{"formula": "TiSiC2", "sg": "R3m", "case": "Al_Si, under -1% of biaxial strain in the (0001) plane (on the ordered crystal's own axes), 1 in 16", "xc": "PBEsol", "energy of substitution [eV]": 1.54}
{"formula": "In5AlP2As4", "sg": "Pm", "case": "Si substituting for As (site 2 of 4), 1 in 8", "xc": "LDA", "remark": "doubtful: it includes the strain energy of another functional's geometry", "energy of substitution [eV]": 1.47}
{"formula": "Ga3Al3PSb5", "sg": "P3m1", "case": "Sn_Al (site 2 of 3), 1 in 9", "xc": "LDA", "remark": "doubtful", "energy of substitution [eV]": 0.96}
{"formula": "TiWAl6", "sg": "C2/m", "case": "Ga_Al (next to 8 Al, 2 Ti and 2 W), 1 in 18", "xc": "PBEsol", "energy of substitution [eV]": 0.01}
{"formula": "ordered Sn0.125Ge0.125Si0.75", "sg": "P-42m", "case": "Ga_Sn, 1 in 4", "xc": "SevenNet-0 (machine-learned potential)", "energy of substitution [eV]": -0.28}
{"formula": "ordered Si0.5Ge0.5", "sg": "P3m1", "case": "B_Si, 1 in 18", "xc": "PET-OMat-S (machine-learned potential)", "energy of substitution [eV]": 0.68}
{"formula": "Zn3S2Se", "sg": "Imm2", "case": "Al_Zn (next to 2 S and 2 Se), 1 in 15", "xc": "PET-OMAD-S (machine-learned potential)", "energy of substitution [eV]": 0.09}
{"formula": "Mg3S2Se", "sg": "P-3m1", "case": "P_Se, 1 in 4", "xc": "MACE-MPA-0+D3(BJ) (machine-learned potential)", "energy of substitution [eV]": 1.99}